Compound; Symmetry; Method; ΔEf [eV/atom]; measured
Sn3Si; P-3; r2SCAN; 0.07; -
Be3WN4; No. 121; r2SCAN; -0.96; -
Mn4W2O9; No. 9; r2SCAN+U; -2.06; -
manganese(II) oxide; No. 29; r2SCAN+U; -1.95; MnO (cubic, Fm-3m): formation enthalpy -385.1 kJ/mol (298 K)
AuRuF7; No. 19; r2SCAN+rVV10; -1.64; -
Mn2Co4Ga; No. 99; r2SCAN; -0.18; -
Ag2HfSiO5; No. 14; r2SCAN; -2.31; -
Ba2IrO5; No. 62; r2SCAN; -2.07; -
Ti2MoFe6; No. 141; r2SCAN; -0.07; -
Sc3CrC4; No. 194; r2SCAN; -0.41; -
NiNb2N3; No. 189; r2SCAN; -0.88; -
BaFe2O3(OH)2·9H2O; No. 2; r2SCAN+U+rVV10; -1.27; -